Calculated properties

CCHCHC on Al/Ru-terminated RuAl(110)
functional: optB88-vdW//rev-vdW-DF2
remark: the same calculation in rev-vdW-DF2 missed its lab check
formation energy (against CH4(g) and H2(g)): 4.29 eV

Zr(N(CH3)2)3Cp adsorbed on Al-terminated D023-ZrAl3(110)
functional: RPBE//rev-vdW-DF2
remark: the same calculation in rev-vdW-DF2 missed its lab check
formation energy (against Zr(N(CH3)2)3Cp(g)): 0.44 eV
formation energy (against Zr(s), CH4(g), NH3(g) and H2(g)): 11.85 eV